formula & system & functional & remark & result \\
\hline
clean (100) surface of TiN & reaction SiH2(NEt2)2 → SiH2(NEt2)* + NEt2* (dissociative adsorption), 1.16 nm² cell & rev-vdW-DF2//r²SCAN+rVV10 & not checked against measurements; its electronic state is in doubt & adsorption energy before reaction (negative if bound) -2.31 eV; reaction energy (from the separated reactants to the product) -1.17 eV \\
Pt(111)/w-Al$_{0.67}$Sc$_{0.33}$N(0001)/Pt(111) capacitor in short circuit & 8 cation planes thick, ordered alloy with zigzag chains of the rarer cation, fcc Pt strained to fit the film, single domain, with In in place of all the outermost cations at its top interface, at the top electrode & LDA on r²SCAN+rVV10 geometries & the same calculation in r2SCAN+rVV10 missed its lab check; a band edge is near the Fermi level in r2SCAN+rVV10, so carriers may spill into the film; an interface reacted; includes any change in the interface's bonding & change in the electron barrier on polarization switching (pointing away from the electrode minus toward it) -0.78 eV \\